Simulation summary

At the r²SCAN level, a neutral O self-interstitial in trigonal BaOsBiO6 (P312) (vs. pure elements, 27 atoms/cell) (remark: doubtful) shows a defect formation energy of -0.27 eV. At the GGA-PBEsol level, a neutral vacancy on the Sb sublattice (next to 2 B) in monoclinic InB4Sb5 (Cm) (vs. pure elements, 30 atoms/cell) shows a defect formation energy of 0.59 eV. According to r²SCAN, a neutral vacancy on the As sublattice (site 1 of 5) in monoclinic InGa2B2As5 (Cm) (vs. pure elements, 30 atoms/cell) has a defect formation energy of 0.50 eV. At the OFR2 level, a neutral Y self-interstitial in rhombohedral YLuSc2O6 (R3) (vs. pure elements, 40 atoms/cell) (remark: doubtful: it includes the strain energy of another functional's geometry) shows a defect formation energy of 4.64 eV. According to HSE, a neutral vacancy on the Pd sublattice in tetragonal V3Pd2 (I4/mmm) (25-atom cell, V-rich growth conditions) (remark: doubtful: it includes the strain energy of another functional's geometry) has a defect formation energy of 1.59 eV. According to SevenNet-0+D3(BJ) (machine-learned potential), neutral Mg on the Al site in rhombohedral MgLuAlO4 (R3m) (vs. pure elements, 28 atoms/cell) has a defect formation energy of 2.05 eV. At the LDA level, a neutral vacancy on the Al sublattice in tetragonal BaAl2Si2 (I4/mmm) (vs. pure elements, 25 atoms/cell) (remark: doubtful: it includes the strain energy of another functional's geometry) shows a defect formation energy of 1.40 eV. According to GGA-PBEsol, a neutral Ga vacancy (site 2 of 4) in Ce2NiGa10 (I4/mmm) (26-atom cell, from the pure elements) (remark: doubtful) has a defect formation energy of 0.05 eV. According to WC, a neutral Cu interstitial in Ag2MnGeS4 (I-4) (32-atom cell, from the pure elements) (remark: doubtful: it includes the strain energy of another functional's geometry) has a defect formation energy of 1.05 eV. At the rev-vdW-DF2 level, neutral Ga on the Hf site in trigonal Hf3Rh2NiGa3 (P31m) (vs. pure elements, 27 atoms/cell) (remark: doubtful: it includes the strain energy of another functional's geometry) shows a defect formation energy of 1.60 eV. At the HSE level, a neutral vacancy on the S sublattice (site 3 of 4) in orthorhombic Cd4ZnS4Te (Imm2) (vs. pure elements, 30 atoms/cell) (remark: doubtful: it includes the strain energy of another functional's geometry) shows a defect formation energy of 3.16 eV. According to GGA-PBEsol, a neutral vacancy on the Ca sublattice (14-fold site) in trigonal Ca9Sn3O2 (P-3m1) (vs. pure elements, 28 atoms/cell) has a defect formation energy of 1.83 eV. According to HSE, neutral Cr on the P site in trigonal LaCrP2O8 (P-3) (vs. pure elements, 36 atoms/cell) (remark: doubtful: it includes the strain energy of another functional's geometry) has a defect formation energy of 4.04 eV. At the HSE level, a neutral vacancy on the O sublattice in trigonal TiMn2O6 (P-31m) (vs. pure elements, 27 atoms/cell) (remark: not the ground state; doubtful: it includes the strain energy of another functional's geometry) shows a defect formation energy of 1.89 eV. At the r²SCAN level, a neutral Bi vacancy in Ba2BiTaO6 (R-3) (40-atom cell, from the pure elements) (remark: doubtful: the k-mesh, or the interpolation on it, may be too coarse) shows a defect formation energy of 4.50 eV. According to r²SCAN, neutral Ga on the Al site (site 1 of 3) in trigonal ScGa2Al3N6 (P3m1) (vs. pure elements, 36 atoms/cell) has a defect formation energy of 1.90 eV. According to PET-OMat-S (machine-learned potential), neutral Au on the Ag site (11-fold site) in hexagonal Au4Ag7 (P-6m2) (33-atom cell, Au-rich growth conditions) has a defect formation energy of -0.04 eV. At the r²SCAN level, a neutral vacancy on the Rh sublattice (11-fold site) in hexagonal HfRh6Ge3P (P-6m2) (vs. pure elements, 33 atoms/cell) shows a defect formation energy of 1.41 eV. At the SevenNet-l3i5 (machine-learned potential) level, neutral O at an interstitial site in trigonal In6NP5 (P3m1) (vs. pure elements, 36 atoms/cell) shows a defect formation energy of -0.81 eV. At the r2SCAN+SOC level, a neutral vacancy on the Ru sublattice in rhombohedral Ti5Ru2C3 (R-3m) (vs. pure elements, 40 atoms/cell) (remark: doubtful: it includes the strain energy of another functional's geometry) shows a defect formation energy of 1.85 eV. According to SCAN, a neutral Mo-on-W antisite in WMoGeSi3 (P4mm) (24-atom cell, from the pure elements) (remark: doubtful: it includes the strain energy of another functional's geometry) has a defect formation energy of -0.57 eV. According to MACE-MPA-0 (machine-learned potential), a neutral vacancy on the Nb sublattice (site 2 of 5) in tetragonal Nb14VSn (P4/mmm) (vs. pure elements, 32 atoms/cell) has a defect formation energy of 2.23 eV. At the PET-OMat-S (machine-learned potential) level, a neutral vacancy on the Ni sublattice in tetragonal VNiGa (I4mm) (vs. pure elements, 27 atoms/cell) shows a defect formation energy of 1.45 eV. At the PET-MAD-S 1.6 (machine-learned potential) level, a neutral vacancy on the Cu sublattice (next to 3 Bi, 2 Cu and 3 Sn) in trigonal Au2Cu4Sn5Bi (P3m1) (vs. pure elements, 36 atoms/cell) shows a defect formation energy of 0.30 eV.